Formula & Space group & Method & Shortest bond length from Se to its first coordination sphere [Å] & Distance from selenium to the furthest atom in its first coordination sphere [Å] \\
\hline
WMo3Se2Te6 & Pm & rev-vdW-DF2 & 2.543 & 2.563 \\
parkerite-type Pd3Bi2Se2 & - & DFT (PBE) & 2.483 & 2.490 \\
FeCr2Se4 & C2/m & DFT-LDA & 2.324 & 2.529 \\
Ge6SSe2Te3 & C2/m & DFT (PBE) & 2.843 & 2.853 \\